According to r2SCAN+U, BiCo2BP2O10 in P21/m has a K0 of 117 GPa.
At the r²SCAN level, monoclinic Ca4 Cu1 Rh1 in C2/c shows an elastic constant C46 of 2.1 GPa.
At the r²SCAN level, tetragonal As2 La1 Mn1 in I4/mmm shows a ΔHf of -1.06 eV/atom.
At the r²SCAN level, monoclinic Al2 S4 Zn1 in Pm shows a computed smallest direct band-gap energy Eg,dir of 2.46 eV.
According to r2SCAN+rVV10, monoclinic K2 Mn1 S6 Zr2 in C2/m has an average Bader volume of K of 21.1 Å3, an average Bader volume of Mn of 11.7 Å3, an average Bader volume of Zr of 12.3 Å3 and an average Bader volume of S of 30.6 Å3.
At the r²SCAN level, orthorhombic P1 Ru1 V1 in Pnma shows a net magnetic moment μ of 0.00 μ_B/atom.
At the HSE level, orthorhombic Lu1 P2 Rb3 in Ibam shows a computed smallest direct band-gap energy Eg,dir of 1.46 eV and a computed band gap in the presence of spin-orbit coupling of 1.46 eV.
According to r²SCAN, orthorhombic B3 Mo2 in Cmcm (remark: metallic, and in good metals electrons carry most of the heat) has a Pugh ratio (K/G) of 1.79, a longitudinal sound velocity of 8.35 km/s, a S-wave velocity VS of 4.73 km/s, a mean sound velocity vm of 5.26 km/s, a Debye temperature of 743 K and a minimum lattice thermal conductivity of 2.2 W/mK.
At the r²SCAN level, TiNiPt2 in I4/mmm shows a real permittivity ε′ at 633 nm of 22 and an imaginary part of the relative permittivity at 633 nm of 32.
At the r²SCAN level, hexagonal O1 Si3 Ti5 in P6₃/mcm shows an unscreened free-electron (Drude) plasma energy of 2.65 eV, a lowest of the three principal unscreened plasma energies of 2.18 eV, a position of the lowest plasmon resonance of 18.01 eV, a total solar absorptance of an opaque surface of 46 %, a luminous transmittance of a 10 nm thick film of 23 % and a spectral extent of optical hyperbolicity of 0.00 eV.
At the r2SCAN+rVV10 level, tetragonal Ag2 Br4 Cu1 in I4̄2m shows a net magnetic moment μ of 0.00 μ_B/atom.
According to r²SCAN, rhombohedral Au3 Pd3 Sc2 in R32 has a CIELAB lightness L* of 77, a CIELAB a* of 0.00, a CIELAB b* of 4 and a chroma in the CIE L*a*b* colour space of 4.
According to r2SCAN shifted to the HSE06 gap, BiInF4 in I41/amd has a long-wavelength refractive index of 1.96, an optical dielectric constant of 3.84, a n(589 nm) of 2.05, a Δn (long-wavelength limit) of 0.020, an optical birefringence at 589 nm of 0.035 and an Abbe number of 13.
At the r²SCAN level, Cu5ZnGe in C2/c shows an unscreened free-electron (Drude) plasma energy of 6.44 eV, a lowest of the three principal unscreened plasma energies of 6.04 eV, a position of the lowest plasmon resonance of 14.82 eV, a plasmonic quality factor −ε1/ε2 at 633 nm of 0.84, a total solar absorptance of an opaque surface of 28 % and a luminous transmittance of a 10 nm thick film of 31 %.
According to r²SCAN, monoclinic Cu2 Mg8 Pd1 in C2/m has a ħω_p of 6.30 eV, a Fermi velocity vF (rms) of 9.25 ×10⁵ m/s, a ρ·λ of 12.0 ×10⁻¹⁶ Ω m², a minimum plasma frequency of 5.53 eV, a highest plasma frequency ωp in any direction of 6.73 eV and a resistivity–mean free path product along the best axis of 10.9 ×10⁻¹⁶ Ω m².
According to r²SCAN, orthorhombic Ag2 In1 S3 in Fdd2 has a principal EFG component Vzz at the In site of -2.92 ×10²¹ V/m², an asymmetry parameter η of the In EFG tensor of 0.58, an In quadrupolar coupling magnitude of 54.4 MHz and a highest ν_NQR(In) of 8.81 MHz.
According to r2SCAN+U+rVV10, monoclinic H2 O5 V2 in C2/m has an elastic constant C44 of 12.3 GPa, an elastic constant C55 of 24.5 GPa, an elastic constant C66 of 59.9 GPa, an elastic constant C15 of -19.3 GPa, an elastic constant C25 of -9.6 GPa and an elastic constant C35 of -37.2 GPa.
According to r²SCAN, orthorhombic Ac1 Co1 Sn2 in Cmcm has an orbital-resolved DOS at EF for Ac 6d (eV⁻¹ per Ac atom) of 0.25, an orbital-resolved DOS at EF for Ac 5f (eV⁻¹ per Ac atom) of 0.054, an orbital-resolved DOS at EF for Co 3d (eV⁻¹ per Co atom) of 0.60, an orbital-resolved DOS at EF for Sn 5s (eV⁻¹ per Sn atom) of 0.019 and an orbital-resolved DOS at EF for Sn 5p (eV⁻¹ per Sn atom) of 0.11.
At the r2SCAN+rVV10 level, monoclinic As2 Mn1 S4 in C2/m shows an elastic constant C11 of 55.5 GPa, an elastic constant C12 of 36.5 GPa, an elastic constant C13 of 7.4 GPa, an elastic constant C22 of 110 GPa, an elastic constant C23 of 14.9 GPa and an elastic constant C33 of 31.0 GPa.
According to r²SCAN, monoclinic Ba2 La1 O6 Zr1 in C2/m has an elastic constant C46 of -7.4 GPa.
At the r²SCAN level, orthorhombic Al2 O5 Sr2 in Ima2 shows a shear modulus of 63.7 GPa, a Young's modulus E of 166 GPa, a negative ratio of transverse to axial strain of 0.30, a density ρ of 4.59 g/cm^3, a bulk modulus of elasticity of 139 GPa and a Ranganathan–Ostoja-Starzewski anisotropy index of 1.0.
At the r²SCAN level, cubic H1 Tl2 Zr6 in Fm3̄m shows a ΔHf of -0.24 eV/atom.
According to r²SCAN, tetragonal B2 C5 Dy5 in P4/ncc has a principal EFG component Vzz at the B site of -3.00 ×10²¹ V/m², an asymmetry parameter η of the B EFG tensor of 0.01, a B quadrupolar coupling magnitude of 2.94 MHz and a highest ν_NQR(B) of 1.47 MHz.
At the r²SCAN level, monoclinic Cl3 Cu1 Rb1 in C2/c shows a Pugh ratio (K/G) of 2.10, a longitudinal sound velocity of 2.80 km/s, a S-wave velocity VS of 1.51 km/s, a mean sound velocity vm of 1.69 km/s, a Debye temperature of 170 K and a minimum lattice thermal conductivity of 0.37 W/mK.